Calculated properties

compound	space group	case	method	remark	result
Ba3HfSn2O9	P4/mmm	-	rSCAN	-	mh* (harmonic average over directions) 1.805 m_e
CdPTe3	C2/m	+2.4% biaxial strain in the (001) plane	PBEsol+D3(BJ)	-	mh* (harmonic average over directions) 0.411 m_e
Mg2ZrTiO6	P4/mmm	-	GGA-PBE	doubtful	mh* (harmonic average over directions) 1.955 m_e
HfPtS4	P2/m	-	PBE+D3(BJ)	-	mh* (harmonic average over directions) 0.575 m_e; modulus of rigidity (Hill average) 25.71 GPa; isotropic Young's modulus in the Voigt–Reuss–Hill (VRH) scheme 64.00 GPa; Poisson's ratio (Voigt–Reuss–Hill average) 0.245